Simulation summary

[DD-RSH-CAM] 2H-WSe2, N_i: shortest N–Se bond length, q = +1 = 1.84 Å, shortest N–Se bond length, q = 0 = 1.84 Å, shortest N–Se bond length, q = -1 = 1.86 Å
[DD-RSH-CAM] wurtzite CdSe (P63mc), N on Se's site: shortest N–Se bond length, q = +3 = 1.73 Å, off-center distance of the N dopant, charge state +3 = 2.30 Å, shortest N–Se bond length, q = +2 = 1.81 Å, off-center distance of the N dopant, charge state +2 = 1.36 Å, shortest N–Cd bond length, q = 0 = 2.17 Å, off-center distance of the N dopant, charge state 0 = 0.46 Å